Calculated properties

RhCuF5 (#15) | r2SCAN+rVV10 | magnetization M: 0.00 μB/atom
FeBi2F8 (#12) | r2SCAN+U+rVV10 | magnetization M: 0.00 μB/atom
LaCoGa3 (I4mm) | r²SCAN | magnetization M: 0.00 μB/atom
InCe2 (#194) | r²SCAN | magnetization M: 1.01 μB/atom
PuCe2Ca3P6 (#12) | r²SCAN | magnetization M: 0.00 μB/atom
ScGdCl6 (#5) | r2SCAN+rVV10 | magnetization M: 0.88 μB/atom
CoAgCsCl4 (#11) | r2SCAN+U+rVV10 | magnetization M: 0.00 μB/atom
WAlBa2O6 (#139) | r2SCAN+U | magnetization M: 0.00 μB/atom